Calculated properties

Crystal & Symmetry & System & experimental value & Theory & Remark & Result \\
\hline
SrCo$_2$O$_3$ & #65 & - & - & PET-OMat-S (machine-learned potential) & - & shear modulus (VRH average) 58.27 GPa; Young's modulus (Voigt–Reuss–Hill average) 138.8 GPa; Poisson's ratio (Voigt–Reuss–Hill average) 0.191; isotropic aggregate V$_P$ 5.458 km s⁻¹; aggregate shear-wave velocity V$_S$ 3.372 km s⁻¹; Debye temperature Θ$_D$ from the average sound velocity 462.9 K \\
Cd$_3$SnSi$_2$O$_8$ & #12 & keeping the Mg$_3$SnSi$_2$O$_8$ lattice & - & hybrid DFT (HSE06) & - & calculated minimum direct band gap 2.816 eV; median of the optical transition energies 10.01 eV \\
Nb2Re2S7Te & Pm & +0.5% uniaxial strain along [010] & - & r²SCAN+rVV10 & - & calculated minimum direct band gap 1.242 eV \\
MoPt$_2$Se$_5$Te & #8 & uniaxial strain ∥ [010]: +0.75% & - & r²SCAN+rVV10 & - & calculated minimum direct band gap 0.160 eV \\
MnFe$_4$Co$_2$Pd & #131 & - & - & hybrid DFT (HSE06) & doubtful: it includes the strain energy of another functional's geometry & ΔH$_f$ -0.17 eV/atom \\
orthorhombic-I HfO$_2$ & #61 & uniaxial strain ∥ [100]: +1% & unstrained HfO2 (phase not stated): refractive index 1.95 (infrared) & HSE06+BSE & - & n at 589 nm including e–h interaction 2.226 \\
Cs$_2$RbKCd$_4$P$_4$ & #12 & - & - & HSE12s & - & calculated electronic band gap 0.99 eV \\
Co$_2$O$_3$ & #206 & - & - & DFT-PBEsol & - & Poisson's ratio (Voigt–Reuss–Hill average) 0.296; isotropic aggregate V$_P$ 8.129 km s⁻¹; aggregate shear-wave velocity V$_S$ 4.374 km s⁻¹; Debye temperature Θ$_D$ from the average sound velocity 709.6 K \\
Co$_2$PtNi & #51 & P = 2 GPa & - & PBEsol+DMFT & - & calculated electronic band gap 0.00 eV \\
ZnTe & P6422 & - & ZnTe (zincblende, F-43m): density 5.636 g/cm³ & hybrid DFT (HSE06) & - & unit-cell edge length a 4.312 Å; length of lattice vector c 9.725 Å; mass density 6.138 g cm⁻³; average nearest-neighbor distance ⟨d$_{NN}$⟩ 2.697 Å; smallest first-neighbour distance of zinc 2.697 Å; maximum first-shell Zn–neighbour separation r$_{max}$ 2.697 Å \\
InHfZr2N4 & P2/m & - & - & DFT-PBEsol & - & average of the 6 shortest interatomic distances from the In site 2.284 Å \\
TaPtSi & #62 & ε$_{biax}$ = +0.75% in the (001) plane & - & r²SCAN+D3(BJ)-ATM+SOC & - & atomic volume 15.1 A^3/atom \\
Ta$_2$TiWCo$_8$ & #115 & - & - & DFT-PBEsol & - & real refractive index (589 nm) 2.639; real refractive index (193 nm) 1.232 \\
As$_2$TeSeBr$_2$ & #6 & Pm chemical order, 46% hetero-pairs & - & HSE06+D3(BJ) & - & calculated electronic band gap 1.40 eV \\
CsRbCd2SbAs & P4mm & - & - & DFT-PBEsol & - & electronic density of states near the Fermi level (within about 0.4 eV) 0.091 states/eV per atom; relative energy vs. Imm2 ordering 4.548 meV/atom \\
Co$_3$CuAl$_4$ & #156 & - & - & v2-sregTM & - & electronic density of states near the Fermi level (within about 0.2 eV) 0.576 states/eV per atom; spin polarization around the Fermi energy -33.40 %; maximum atom-resolved spin moment 1.654 μ_B \\